Computed values

compound; symmetry; case; functional; remark; surface formation energy [J/m²]
(10-10)-oriented Ni2CuIn2 surface; P-3m1; thickness t = 14.3 Å; DFT (PBEsol); -; 1.66
(10-10)-oriented Ni2InGa2 surface; P-3m1; thickness t = 11.0 Å; WC; doubtful: it includes the strain energy of another functional's geometry; 1.58
(100)-oriented Nb8Ni surface; I4/mmm; thickness t = 14.3 Å; DFT (r2SCAN); -; 2.64
Ti4Al3; P63/m; (0001) surface, 4.5 Å film; hybrid DFT (HSE06); doubtful: it includes the strain energy of another functional's geometry; 1.93
(100)-oriented CaMgPt2Al surface; I-4m2; thickness t = 8.2 Å; DFT (PBEsol); -; 1.16
(001)-oriented Zn2ZrGe2 surface; Cmcm; thickness t = 3.8 Å; hybrid DFT (HSE06); doubtful: it includes the strain energy of another functional's geometry; 1.21
ZrTiGeSi3; C2; (100) surface, 8.7 Å film; DFT (PBEsol); -; 1.73
(111)-oriented Pt3In8Ga surface; Pm-3m; thickness t = 7.4 Å; rev-vdW-DF2; doubtful: it includes the strain energy of another functional's geometry; 0.73
(001)-oriented Rh2AsSb surface; P21/c; thickness t = 5.8 Å; hybrid DFT (HSE06); doubtful: it includes the strain energy of another functional's geometry; 1.60
(100)-oriented MgTl2SiTe4 surface; I-42m; thickness t = 12.5 Å; DFT (r2SCAN); -; 0.18
(11-20)-oriented trigonal dilithium hexafluorozirconate surface; -; thickness t = 5.0 Å; r2SCAN+D3(BJ)-ATM; -; 0.60
Na5GaGe2; P21/m; (001) surface, 8.1 Å film; PET-OMat-S (machine-learned potential); -; 0.24